AlCsC2S3O3 in #1; PBEsol+D3(BJ) (remark: doubtful: the cell and its end members may not have kept one structure); energy relative to the composition-weighted average of CsAlC2O6 and CsAlC2S6 in their R-3 forms 58.41 meV/atom